Calculated properties

HfO2:Al (Pca2₁, 6.25% cation-site substitution, 1.56% of O sites vacant for charge balance), (001) film at -1% biaxial strain, one quasi-random Hf30Al2O63 cell, lowest unconstrained path found for polarization reversal in 32 formula units by HSE06 on r2SCAN+rVV10 geometries -> calculated band gap (at the transition state) 5.5 eV